sodium tetrafluoroaurate (I4/mcm)
functional: DFT (PBEsol)
formation energy per atom: -1.76 eV/atom

ZrTiPd2Si4 (Pm)
functional: DFT (PBEsol)
lattice parameter a: 4.842 Å
lattice parameter b: 3.736 Å
c lattice constant: 6.727 Å